We ran the study of a defect in DD-RSH-CAM (with r2SCAN's lattice and size correction) on interstitial Mn in 2H-SiC [P63mc] and found that its depth of the defect donor level below the conduction band edge (DD-RSH-CAM functional) is 0.88 eV and its deepest defect level from the nearest band edge (DD-RSH-CAM) is 1.22 eV.